DFT results

- KGaF3 (P-1): vdW-DF2 mean atomic volume 18.2 Å^3/atom
- ZrTi (P3̄m1), 4 + 4 superlattice: rev-vdW-DF2 density of states within about 0.4 eV of the Fermi energy 1.330 states/eV per atom
- cubic perovskite CsCaCl3 (Pm-3m): B3PW91 theoretical direct band gap 7.269 eV
- GeBiO₂I (I4mm): GGA-PBEsol (remark: doubtful) electron effective mass m* 0.27 m_e